Computed values

HgPbSrO2ICl [Cm] / HISS+SOC (remark: doubtful) / hole conductivity effective mass (directional harmonic mean) 0.989 m_0